First-principles data

hybrid DFT (HSE06) run on (001)-oriented LuRu3O9 surface in P21/m, outermost layer 2 O, subsurface 2 O and Ru2O, from the bulk band edges finished: conduction band minimum below the vacuum level = 6.22 eV
r2SCAN+rVV10 run on (010)-oriented KAl2Br7 surface in P21/c, outermost layer 2 Br, subsurface KBr2, from the bulk band edges finished: conduction band minimum below the vacuum level = 2.57 eV
r2SCAN+rVV10 run on (011)-oriented Sn(SCN)F surface in Pnma, outermost layer S, subsurface C, from the bulk band edges finished: conduction band minimum below the vacuum level = 3.03 eV
hybrid DFT (HSE06) run on HgInPSe in R3m, (11-20) surface, ending in HgInPSe over HgInPSe, from the bulk band edges finished: conduction band minimum below the vacuum level = 4.98 eV
DFT (r2SCAN) run on (0001)-oriented RbCd(CO3)F surface in P-6m2, outermost layer CdCO3, subsurface RbF, from the bulk band edges finished: conduction band minimum below the vacuum level = 3.87 eV
hybrid DFT (HSE06) run on InAlN2 in I-42d, (110) surface, ending in N over InAl, from the bulk band edges finished: conduction band minimum below the vacuum level = 3.74 eV
DFT (r2SCAN) run on (101)-oriented LaMnN2 surface in Pmmn, outermost layer La, subsurface MnN, from the bulk band edges (remark: The ionisation energy lies outside the usual range, so it may be wrong) finished: conduction band minimum below the vacuum level = 1.31 eV
DFT (r2SCAN) run on AlVO4 in C2221, (100) surface, ending in Al over 2 O, from the bulk band edges finished: conduction band minimum below the vacuum level = 4.64 eV
DFT (r2SCAN) run on (10-14)-oriented MgCN2 surface in R-3m, outermost layer N, subsurface MgC, from the bulk band edges finished: conduction band minimum below the vacuum level = 2.02 eV
r2SCAN+rVV10 run on (010)-oriented C2H10AlB5N2O10 surface in Pc, outermost layer H (out of OH), subsurface O (out of OH) and H, from the bulk band edges finished: conduction band minimum below the vacuum level = 1.65 eV
hybrid DFT (HSE06) run on (100)-oriented Ba4In2Te2S5 surface in P4/mbm, outermost layer Ba (out of BaS2), subsurface Te, 2 S (out of BaS2) and Ba2In2S, from the bulk band edges finished: conduction band minimum below the vacuum level = 1.16 eV
hybrid DFT (HSE06) run on (001)-oriented CaSc2S4 surface in Pnma, outermost layer S, subsurface CaS, from the bulk band edges finished: conduction band minimum below the vacuum level = 4.04 eV
hybrid DFT (HSE06) run on (010)-oriented Na3POS3 surface in Cmc21, outermost layer Na2S, subsurface NaS2, from the bulk band edges finished: conduction band minimum below the vacuum level = 1.75 eV
r2SCAN+U run on Ca2CoTeO6 in P21/c, (11-2) surface, ending in 0.5 O (out of 2 O) over half a plane of CoTe, 1.5 O (out of 2 O) and O, from the bulk band edges finished: conduction band minimum below the vacuum level = 2.89 eV
hybrid DFT (HSE06) run on (10-11)-oriented YNb3S6 surface in P63/mcm, outermost layer a half layer of Nb, subsurface S, S, Nb, S and Y, from the bulk band edges finished: conduction band minimum below the vacuum level = 3.55 eV
r2SCAN+U run on (001)-oriented CaCr2O4 surface in Pnma, outermost layer O, subsurface CaO, from the bulk band edges finished: conduction band minimum below the vacuum level = 2.32 eV
DFT (r2SCAN) run on (11-20)-oriented CdGa4P4S surface in R3m, outermost layer CdGa4P4S, subsurface CdGa4P4S, from the bulk band edges finished: conduction band minimum below the vacuum level = 3.62 eV
hybrid DFT (HSE06) run on CoAuF6 in P-1, (-212) surface, ending in half a plane of F over half a plane of F and F, from the bulk band edges finished: conduction band minimum below the vacuum level = 7.31 eV
hybrid DFT (HSE06) run on (10-11)-oriented Ba2MgB6O12 surface in R-3, outermost layer O, subsurface O and 2 B, from the bulk band edges finished: conduction band minimum below the vacuum level = 0.67 eV
hybrid DFT (HSE06) run on samsonite (Ag4MnSb2S6), (001) surface plane, outermost layer S, subsurface Sb, from the bulk band edges finished: conduction band minimum below the vacuum level = 4.13 eV
r2SCAN+rVV10 run on (001)-oriented Cu2MgSiTe3S surface in Cm, outermost layer a half layer of Cu, subsurface Te, from the bulk band edges finished: conduction band minimum below the vacuum level = 3.56 eV
DFT (r2SCAN) run on (101)-oriented La3NbO7 surface in Cmcm, outermost layer a half layer of O, subsurface O and O, from the bulk band edges finished: conduction band minimum below the vacuum level = 2.64 eV
hybrid DFT (HSE06) run on (100)-oriented cubic perovskite CsSrF3 surface, outermost layer a half layer of CsF, subsurface SrF2, from the bulk band edges finished: conduction band minimum below the vacuum level = -0.18 eV
hybrid DFT (HSE06) run on (11-1)-oriented Tl2Se3 surface in C2/c, outermost layer Tl, subsurface Tl and Se, from the bulk band edges finished: conduction band minimum below the vacuum level = 3.40 eV
hybrid DFT (HSE06) run on TiO(SO4) in C2/c, (021) surface plane, outermost layer a half layer of O, subsurface S, 2 O (out of O2S), a half layer of O, O, Ti (out of TiO) and TiO2, from the bulk band edges finished: conduction band minimum below the vacuum level = 5.77 eV
hybrid DFT (HSE06) run on (010)-oriented CuRuF6 surface in P-1, outermost layer F, subsurface 2 F, from the bulk band edges finished: conduction band minimum below the vacuum level = 6.27 eV
hybrid DFT (HSE06) run on Sm(SeO3)Cl in Pnma, (001) surface, ending in OCl over Se, from the bulk band edges (remark: 4f levels left out) finished: conduction band minimum below the vacuum level = 2.20 eV
r2SCAN+rVV10 run on (011)-oriented C13H14Cl2N2Pb surface in P21/m, outermost layer Cl, subsurface PbH, H, C, CH, H, NCl, C2N and CH, from the bulk band edges finished: conduction band minimum below the vacuum level = 3.14 eV
hybrid DFT (HSE06) run on BaLaAgTe2S in Cmcm, (100) surface, ending in BaLaAgTe2S over BaLaAgTe2S, from the bulk band edges finished: conduction band minimum below the vacuum level = 3.19 eV
hybrid DFT (HSE06) run on (10-12)-oriented SrAg2Te2 surface in P-3m1, outermost layer Te, subsurface Ag, from the bulk band edges finished: conduction band minimum below the vacuum level = 3.22 eV
DFT (r2SCAN) run on (010)-oriented KNa2P3O9 surface in P-1, outermost layer a half layer of O, subsurface K, a half layer of O and P, from the bulk band edges finished: conduction band minimum below the vacuum level = 1.46 eV
hybrid DFT (HSE06) run on (101)-oriented Sr3Al2P4 surface in C2/c, outermost layer Al, subsurface P, from the bulk band edges finished: conduction band minimum below the vacuum level = 2.08 eV